First-principles data

At the DFT (r2SCAN) level, Al8In [I4/mmm] shows a crystal density of 3.595 g/cm3, an avg. NN distance rNN of 2.792 angstrom, a lattice parameter a of 8.703 angstrom, a cell length c of 4.033 angstrom and an average distance from the Al site to its 12 nearest neighbors of 2.878 angstrom. At the DFT (r2SCAN) level, Ba₂NiTeO₆ [Fm3̄m, No. 225] (remark: not the ground state) shows a crystal density of 6.931 g/cm3 and a lattice parameter a of 8.112 angstrom. According to DFT (r2SCAN), Hf₄V₂CN [P3̄m1, No. 164] has a crystal density of 11.06 g/cm3, an avg. NN distance rNN of 2.423 angstrom, a lattice parameter a of 3.182 angstrom, a cell length c of 14.41 angstrom and an average distance from the Hf site to its 3 nearest neighbors of 2.270 angstrom. According to DFT (r2SCAN), Mg₃SSe₂ [P3m1, No. 156] has a crystal density of 2.905 g/cm3, an avg. NN distance rNN of 2.513 angstrom, a lattice parameter a of 4.157 angstrom, a cell length c of 20.09 angstrom and an average distance from the Mg site to its 4 nearest neighbors of 2.535 angstrom. At the DFT (r2SCAN) level, Sc2Cu3RhSi4 [C222] shows a crystal density of 5.574 g/cm3, an avg. NN distance rNN of 2.441 angstrom, a lattice parameter a of 5.426 angstrom, a b-axis lattice constant of 10.01 angstrom, a cell length c of 5.438 angstrom and a mean interatomic distance between rhodium and its 4 nearest neighbouring atoms of 2.346 angstrom. According to DFT (r2SCAN), Sr3Se2Te [P-3m1] has a crystal density of 4.583 g/cm3, an avg. NN distance rNN of 3.190 angstrom, a lattice parameter a of 4.537 angstrom, a cell length c of 11.15 angstrom and an average distance from the Sr site to its 6 nearest neighbors of 3.213 angstrom. According to DFT (r2SCAN), NaLi₅O₆ [Cm, No. 8] has a crystal density of 2.267 g/cm3, an avg. NN distance rNN of 1.741 angstrom, a lattice parameter a of 5.655 angstrom, a b-axis lattice constant of 11.01 angstrom, a cell length c of 3.946 angstrom and a lattice angle β of the conventional cell of 113.5 deg. Measurements on Nb3Bi (Pm-3n) find a = 5.32 Å (β-W type, high-pressure phase). At the DFT (r2SCAN) level, A15 Nb₃Bi shows a crystal density of 10.55 g/cm3, an avg. NN distance rNN of 2.756 angstrom, a lattice parameter a of 5.354 angstrom and a mean interatomic distance between bismuth and its 12 nearest neighbouring atoms of 2.993 angstrom. At the DFT (r2SCAN) level, ZrAu₂In [Pmmm, No. 47] shows a crystal density of 12.60 g/cm3, an avg. NN distance rNN of 2.956 angstrom, a lattice parameter a of 3.118 angstrom, a b-axis lattice constant of 3.366 angstrom, a cell length c of 7.534 angstrom and an average distance from the Au site to its 12 nearest neighbors of 3.060 angstrom. According to rVV10, Zr₃S₂Se₃Te [P3m1, No. 156] has a crystal density of 5.011 g/cm3, an avg. NN distance rNN of 2.686 angstrom, a lattice parameter a of 3.802 angstrom, a cell length c of 18.59 angstrom and an average distance from the Zr site to its 6 nearest neighbors of 2.716 angstrom. At the DFT (r2SCAN) level, NaLiHgF6 [P312] shows a crystal density of 4.829 g/cm3, an avg. NN distance rNN of 2.052 angstrom, a lattice parameter a of 5.329 angstrom and an average distance from the Na site to its 6 nearest neighbors of 2.297 angstrom. According to DFT (r2SCAN), Mo₃Al₅ [Cmmm, No. 65] has a crystal density of 5.856 g/cm3, an avg. NN distance rNN of 2.637 angstrom, a lattice parameter a of 8.089 angstrom, a b-axis lattice constant of 8.341 angstrom, a cell length c of 3.553 angstrom and an average distance from the Mo site to its 12 nearest neighbors of 2.790 angstrom. At the DFT-PBEsol level, ordered LaBr₂I₀.₅Cl₀.₅ [Amm2, No. 38] shows a crystal density of 4.890 g/cm3, an avg. NN distance rNN of 2.998 angstrom, a lattice parameter a of 9.168 angstrom, a b-axis lattice constant of 4.211 angstrom, a cell length c of 13.37 angstrom and a mean interatomic distance between iodine and its 2 nearest neighbouring atoms of 3.148 angstrom. According to DFT (r2SCAN), Na2BrF [P4/mmm] has a crystal density of 2.927 g/cm3, an avg. NN distance rNN of 2.715 angstrom, a mean interatomic distance between fluorine and its 6 nearest neighbouring atoms of 2.739 angstrom and a mean interatomic distance between bromine and its 6 nearest neighbouring atoms of 2.739 angstrom. According to DFT (r2SCAN), Ti₂W₃C₅ [Amm2, No. 38] has a crystal density of 11.14 g/cm3, an avg. NN distance rNN of 2.181 angstrom, a lattice parameter a of 2.795 angstrom, a b-axis lattice constant of 14.75 angstrom, a cell length c of 5.117 angstrom and an average distance from the Ti site to its 6 nearest neighbors of 2.236 angstrom. At the DFT (r2SCAN) level, NbRuPt₂ [P4/mmm, No. 123] shows a crystal density of 16.02 g/cm3, an avg. NN distance rNN of 2.732 angstrom, a lattice parameter a of 3.863 angstrom, a cell length c of 4.057 angstrom and an average distance from the Pt site to its 12 nearest neighbors of 2.778 angstrom. According to DFT-PBEsol, Nb₃P₂ [P4/mbm, No. 127] has a crystal density of 7.505 g/cm3, an avg. NN distance rNN of 2.554 angstrom, a lattice parameter a of 6.668 angstrom, a cell length c of 3.390 angstrom and an average distance from the P site to its first coordination shell of 2.552 angstrom. At the DFT (r2SCAN) level, YLu₃O₈ [Cm, No. 8] shows a crystal density of 8.345 g/cm3, an avg. NN distance rNN of 1.964 angstrom, a lattice parameter a of 13.28 angstrom, a b-axis lattice constant of 3.612 angstrom, a cell length c of 6.767 angstrom and a lattice angle β of the conventional cell of 114.6 deg. According to DFT (r2SCAN), Mg₃Hg₃S₄Te₂ [P3m1, No. 156] has a crystal density of 5.284 g/cm3, an avg. NN distance rNN of 2.551 angstrom, a lattice parameter a of 4.283 angstrom, a cell length c of 20.94 angstrom and an average distance from the Hg site to its 4 nearest neighbors of 2.614 angstrom. At the DFT (r2SCAN) level, Ba2NiCd [R3m] shows a crystal density of 4.693 g/cm3, an avg. NN distance rNN of 3.045 angstrom, a lattice parameter a of 4.618 angstrom, a cell length c of 25.62 angstrom and an average distance from the Cd site to its 3 nearest neighbors of 2.666 angstrom. At the DFT (r2SCAN) level, CdAlPSe [R3m, No. 160] shows a crystal density of 4.323 g/cm3, an avg. NN distance rNN of 2.441 angstrom, a lattice parameter a of 4.019 angstrom, a cell length c of 20.55 angstrom and an average distance from the Cd site to its 4 nearest neighbors of 2.604 angstrom. At the DFT (r2SCAN) level, Sr₂Sc₂Si₂PN₅ [P1, No. 1] shows a crystal density of 3.818 g/cm3, an avg. NN distance rNN of 1.976 angstrom, a lattice parameter a of 5.738 angstrom, a b-axis lattice constant of 5.941 angstrom, a cell length c of 5.955 angstrom and an average distance from the Sc site to its first coordination shell of 2.142 angstrom. At the DFT-PBEsol level, RbLi2As [R3m] shows a crystal density of 2.719 g/cm3, an avg. NN distance rNN of 2.727 angstrom, a lattice parameter a of 4.474 angstrom, a cell length c of 18.42 angstrom and an average distance from the As site to its 6 nearest neighbors of 2.604 angstrom. According to DFT (r2SCAN), Au₃VS₂Te₂ [Cmm2, No. 35] has a crystal density of 7.298 g/cm3, an avg. NN distance rNN of 2.427 angstrom, a lattice parameter a of 8.241 angstrom, a b-axis lattice constant of 8.847 angstrom, a cell length c of 5.999 angstrom and an average distance from the Au site to its 6 nearest neighbors of 2.723 angstrom.